At the r2SCAN level, Mg3Ag3Zn2Ga (P-62m) shows an Ag 4d PDOS at E_F (states/eV/Ag atom) of 0.043, a Zn 3d PDOS at E_F (states/eV/Zn atom) of 0.003, a Ga 4s PDOS at E_F (states/eV/Ga atom) of 0.078 and a Ga 4p PDOS at E_F (states/eV/Ga atom) of 0.59.